According to r2SCAN, LiLa2IrO6 (P2_1/c, No. 14) has a formation enthalpy of -2.58 eV atom⁻¹.
At the r2SCAN level, Zr6AuC4 (Cmcm, No. 63) shows a formation enthalpy of -0.91 eV atom⁻¹.